DFT results

crystal; space group; system; lab value; theory; remark; calculated energy gap [eV]
CaTiO3; P4mm; -; CaTiO3 (Pnma): band gap 3.6 eV (approximate); PBE0; -; 4.62
CdTe (cadmium(II) telluride); Fm-3m, cubic; at the lattice parameters of SnTe; unstrained CdTe (cubic, F-43m): band gap 1.45 eV; HSE03; -; 0.00
RuOs; Cmmm; -; -; optB88-vdW; -; 0.00
anyuiite (Pb2Au); -; -; band gap 0 eV (a metal, no gap); DFT-PBE; -; 0.00
HfSSe; P3m1, trigonal; -; -; PBE0; -; 2.08
InAlSb2; P-4m2; at 8 GPa; -; GW (G₀W₀@LDA); -; 1.18
BaCaNb2O6; Amm2, orthorhombic; -; -; revPBE; -; 0.00
double perovskite LiLa2RuO6; -; uniaxial [010] strain of -1.5%; -; DFT-PBE; not the ground state; 0.39